Calculated properties

* V₄ZrN₅ (Immm, orthorhombic), -1.2% [100] uniaxial strain: GFN1-xTB (tight binding) (remark: doubtful: it relaxed to a cell whose proportions differ from the given one's by over 8%) energy relative to the unstrained cell 1.324 meV/atom, uniaxial stress, positive in tension -3.591 GPa
* Al₂ScGaO₆ (R3, rhombohedral), (11-20) biaxial strain, ε∥ = +1.6%, ε⊥ = 0: PBE energy relative to the unstrained cell 6.467 meV/atom, mean in-plane stress, positive in tension 6.785 GPa
* TaAlPb₂O₆ (P4/mmm, tetragonal), under +4.5% shear between [001] and [110]: PBEsol energy relative to the unstrained cell 8.374 meV/atom, shear stress 4.894 GPa
* MoWS₂Se₂ (P-6m2, hexagonal), uniaxial [1-100] strain of +2%, laterally clamped: LDA energy relative to the unstrained cell 4.981 meV/atom, uniaxial stress, positive in tension 4.272 GPa
* In₂ScN₃ (Cmc2₁, orthorhombic), -0.5% [001] uniaxial strain: r2SCAN energy relative to the unstrained cell 0.167 meV/atom, uniaxial stress, positive in tension -0.590 GPa
* AlGaIn₂Sb₄ (Pm, monoclinic), (100)-plane biaxial strain: -0.8%: PET-OMAD-S (machine-learned potential) energy relative to the unstrained cell 0.803 meV/atom, mean in-plane stress, positive in tension -0.503 GPa
* IrSb₃ (Im-3, cubic), -0.8% [111] uniaxial strain: AM05 energy relative to the unstrained cell 0.726 meV/atom, uniaxial stress, positive in tension -1.151 GPa
* TiZrBa₂O₆ (P4/mmm, tetragonal), (100)-plane biaxial strain: +0.5%: rigid-ion Morse (force field) energy relative to the unstrained cell 0.735 meV/atom, mean in-plane stress, positive in tension 1.682 GPa
* H2TeO4 (P212121), -2.25% biaxial strain in the (001) plane: r2SCAN+D3(BJ) energy relative to the unstrained cell 2.508 meV/atom, mean in-plane stress, positive in tension -1.342 GPa
* InB₂AlP₄ (Amm2, orthorhombic), +1% [001] uniaxial strain: PBEsol energy relative to the unstrained cell 0.894 meV/atom, uniaxial stress, positive in tension 1.752 GPa
* Pd₂La (P6/mmm, hexagonal), (0001)-plane biaxial strain: +1%: PET-OMat-S (machine-learned potential) energy relative to the unstrained cell 2.073 meV/atom, mean in-plane stress, positive in tension 1.427 GPa
* InGaO3 (R3c), +0.8% uniaxial strain along [11-20]: PBEsol energy relative to the unstrained cell 0.502 meV/atom, uniaxial stress, positive in tension 1.822 GPa